When the reaction Hf(NH3)2* + 4 F* → Hf vacancy + HfF4(NH3)2(g) at a top Hf atom (originally bonded to 6 F) on (100) facet of HfF4 (A = 1.52 nm² per surface cell) is calculated with rev-vdW-DF2//r2SCAN+rVV10 (remark: not checked against measurements), the energy change on desorption of the etch product is 3.46 eV.
When an O atom (of a hydroxyl; neighbours Zn at 2.02 Å (which has 4 O), In at 2.23 Å (6 O), In at 2.50 Å (6 O); H at 0.993 Å; 0.99 Å from the defect) at interstitial H (charge +1; as a hydroxyl; nearest metals Zn at 2.1 Å, Zn at 2.4 Å, In at 2.6 Å, In at 2.7 Å and Zn at 2.7 Å) in amorphous indium-zinc oxide (1:3 In:Zn) is calculated with LAK ΔSCF on r2SCAN geometries (remark: a learned potential made the glass; includes a lasting rearrangement of the glass; without the cell's charged background, about 0.2 eV higher per unit of positive charge), the O 1s core-level shift (CLS) from the mean O binding energy in the pristine film is 1.17 eV.
When the cleavage of the Ge–Si bond by aqueous HF2⁻ in the GeH(SiH3)2-SiH3 cluster model of SiGe (1 M etchant, +3 explicit H2O, direct reaction, no adduct formed) is calculated with ωB97M-V/C-PCM//B3LYP-D4 (remark: this method missed its lab check; ωB97M-V's barriers for Ge and SiGe are far above those from measured etch rates), the Gibbs free energy barrier at 25 °C (largest rise from the reactants or any preceding minimum) is 174.0 kJ/mol and the lg(k/s⁻¹) per bond from Eyring theory at 25 °C and c(etchant) = 1 mol/L is -17.7.
We ran rev-vdW-DF2//r2SCAN+rVV10 on the etch reaction PdCl2(s) + 2 CO(g) → PdCl2(CO)2(g) of PdCl2 bulk (space group Pnnm) (remark: only r2SCAN+rVV10 has a lab check's verdict) and found that its total reaction energy per atom removed is -0.51 eV.
We ran r2SCAN+rVV10 on a surface Ru atom (bonded to 9 Ru, and to Cl of the adsorbate; level with the adsorbate-free surface's top heavy atom; one of 9 alike) beside reacted GeCl4 (split into ClGe (on Ru) and 3 × Cl (on Ru)) on bare Ru(0001) surface (θ = 0.99 nm⁻²) (remark: other products may be lower) and found that its minimum bond distance r_min(Ru–Ru) is 2.56 angstrom, its upper end of the Ru–Ru bond-length range is 2.72 angstrom and its surface–adsorbate Ru–Cl bond length is 2.51 angstrom.
We ran ωB97X-D3(BJ) on gaseous AsMe2(SMe)⁺ (doublet, cation of: (methanethiolato)dimethylarsine) and found that its ZPE correction is 3.111 eV.
When the gas-phase reaction Zn(iPr-amd)(C2H5) → Zn(C2H5) + iPr-amd (iPr-amd: N,N'-diisopropylacetamidinate) is calculated with a collision-limit estimate on PBE0-D3(BJ) with Lindemann falloff (remark: not checked against measurements), the log10 of an upper bound on the rate constant in s⁻¹ at 300 °C, in 100 Pa of N2 is -11.3.
We ran r2SCAN+rVV10 on r2SCAN geometries on Ru dissolved interstitially in low-k organosilicate glass (SiCOH) with two CH3 groups for every three Si (averaged over the lowest-energy site in each cell) (remark: not checked against measurements; the glass is a bond-switching model) and found that its charge-state transition level (2+/1+) referenced to the VBM is 1.01 eV, its charge-state transition level (1+/0) referenced to the VBM is 2.47 eV and its charge-state transition level (0/1-) referenced to the VBM is 4.78 eV.
We ran harmonic transition-state theory on r2SCAN+rVV10//rev-vdW-DF2 on the reaction SiBr2Cl2* → SiBrCl2* + Br* on Si-terminated NbSi2(10-12) (remark: the same calculation in rev-vdW-DF2 missed its lab check on barriers) and found that its log10 of the rate constant of the forward reaction in s⁻¹ at 200 °C is 8.4, its log10 of the rate constant of the forward reaction in s⁻¹ at 300 °C is 9.1, its log10 of the rate constant of the forward reaction in s⁻¹ at 400 °C is 9.7, its log10 of the site-normalized backward rate constant in s⁻¹ at unit coverages, 300 °C is -3.3 and its base-10 logarithm of the reactive sticking coefficient at 300 °C is -4.1.
We ran LAK on r2SCAN geometries on a Zn atom (bonded to 4 O; 2.51 Å from the defect) at interstitial H (charge +1; as a hydroxyl; nearest metals Zn at 2.5 Å, Zn at 2.7 Å, Zn at 2.8 Å, In at 2.9 Å and Ga at 3.6 Å) in amorphous In-Ga-Zn oxide (In:Ga:Zn = 4:2:3) (remark: such values missed their lab check; a learned potential made the glass) and found that its C_Q(⁶⁷Zn) is 26.1 MHz.
When the splitting of a free GeFCl molecule into neutral GeCl and F fragments is calculated with PBE0-D3(BJ)//ωB97X-D3(BJ) (remark: not checked against measurements), the dissociation energy at 0 K is 5.30 eV.
When the H_i–Sn_Si center in α-quartz silica (defect charge of +1) is calculated with r²SCAN, the net atomic charge from Bader analysis for one O atom 3.2 Å from the center of the defect is -1.61 e, the net atomic charge from Bader analysis for one Si atom 3.2 Å from the center of the defect is 3.22 e, the net atomic charge from Bader analysis for one O atom 3.4 Å from the center of the defect is -1.62 e, the O Bader charge (mean of 2 atoms, 3.5 Å from defect centre) is -1.61 e, the net atomic charge from Bader analysis for one O atom 3.7 Å from the center of the defect is -1.62 e and the Si Bader charge (mean of 2 atoms, 3.9 Å from defect centre) is 3.23 e.